Computed values

When a Ga atom (bonded to 5 O at 1.82 to 2.01 Å) in a-InGaZnO4 (defect-free, quenched sample 8) is calculated with HSE06 on r²SCAN geometries (remark: such values missed their lab check; a learned potential made the glass), the quadrupole coupling C_Q of ⁷¹Ga is 30.0 MHz.